First-principles data

GGA-PBEsol predicts that rock-salt SnAs (Fm-3m) (remark: not checked against measurements) has a Fermi surface area summed over both spins of 32.8 Å⁻², a mean Fermi velocity of 15.0 ×10⁵ m/s and a density of states at the Fermi level of 0.318 states/(eV atom).

RPBE gives orthorhombic PdLa (No. 63) (remark: not checked against measurements) a Fermi surface area summed over both spins of 23.6 Å⁻², a mean Fermi velocity of 5.40 ×10⁵ m/s and a density of states at the Fermi level of 0.745 states/(eV atom).

TASK predicts that ε-Ti2N (P42/mnm) (remark: not checked against measurements) has a Fermi surface area summed over both spins of 23.7 Å⁻², a mean Fermi velocity of 4.35 ×10⁵ m/s and a density of states at the Fermi level of 0.428 states/(eV atom).

LAK predicts that cubic Mg (No. 229) (remark: not checked against measurements; the lattice has imaginary phonons at 295 K in one or more functionals) has a Fermi surface area summed over both spins of 33.2 Å⁻², a mean Fermi velocity of 12.8 ×10⁵ m/s and a density of states at the Fermi level of 0.378 states/(eV atom).

LAK predicts that hexagonal Ag5Ba (No. 191) (remark: not checked against measurements) has a Fermi surface area summed over both spins of 20.3 Å⁻², a mean Fermi velocity of 7.71 ×10⁵ m/s and a density of states at the Fermi level of 0.562 states/(eV atom).

TASK gives hexagonal OsHfSi (No. 189) (remark: not checked against measurements; the lattice has imaginary phonons at 295 K in one or more functionals) a Fermi surface area summed over both spins of 20.3 Å⁻², a mean Fermi velocity of 6.23 ×10⁵ m/s and a density of states at the Fermi level of 0.357 states/(eV atom).

TASK gives tetragonal Co2ZrSi2 (No. 139) (remark: not checked against measurements) a Fermi surface area summed over both spins of 23.8 Å⁻², a mean Fermi velocity of 5.43 ×10⁵ m/s and a density of states at the Fermi level of 0.394 states/(eV atom).

LAK predicts that Ti2AlC MAX phase (P63/mmc) (remark: not checked against measurements) has a Fermi surface area summed over both spins of 18.7 Å⁻², a mean Fermi velocity of 5.55 ×10⁵ m/s and a density of states at the Fermi level of 0.296 states/(eV atom).

LAK gives tetragonal ZnPd5P (No. 123) (remark: not checked against measurements) a Fermi surface area summed over both spins of 20.0 Å⁻², a mean Fermi velocity of 7.02 ×10⁵ m/s and a density of states at the Fermi level of 0.275 states/(eV atom).

HSE gives cubic Ca (No. 229) (remark: not checked against measurements; the lattice has imaginary phonons at 295 K in one or more functionals) a Fermi surface area summed over both spins of 29.4 Å⁻², a mean Fermi velocity of 7.21 ×10⁵ m/s and a density of states at the Fermi level of 1.12 states/(eV atom).

RPBE predicts that rock salt HfN (remark: not checked against measurements) has a Fermi surface area summed over both spins of 45.5 Å⁻², a mean Fermi velocity of 11.0 ×10⁵ m/s and a density of states at the Fermi level of 0.321 states/(eV atom).

r2SCAN + spin-orbit coupling gives LuPdIn (P-62m) (remark: not checked against measurements) a Fermi surface area summed over both spins of 19.5 Å⁻², a mean Fermi velocity of 5.25 ×10⁵ m/s and a density of states at the Fermi level of 0.665 states/(eV atom).

GGA-PBEsol gives ε1-Cu3Ge (Pmmn) (with the a axis shorter than b) (remark: not checked against measurements) a Fermi surface area summed over both spins of 32.2 Å⁻², a mean Fermi velocity of 9.33 ×10⁵ m/s and a density of states at the Fermi level of 0.273 states/(eV atom).

HSE predicts that cubic Ru3ScC (No. 221) (remark: not checked against measurements) has a Fermi surface area summed over both spins of 20.0 Å⁻², a mean Fermi velocity of 6.59 ×10⁵ m/s and a density of states at the Fermi level of 0.266 states/(eV atom).

HSE gives Pd2Si (P-62m) (remark: not checked against measurements) a Fermi surface area summed over both spins of 16.1 Å⁻², a mean Fermi velocity of 9.11 ×10⁵ m/s and a density of states at the Fermi level of 0.160 states/(eV atom).

RPBE predicts that CrB-type ScSi (remark: not checked against measurements) has a Fermi surface area summed over both spins of 20.2 Å⁻², a mean Fermi velocity of 4.48 ×10⁵ m/s and a density of states at the Fermi level of 0.546 states/(eV atom).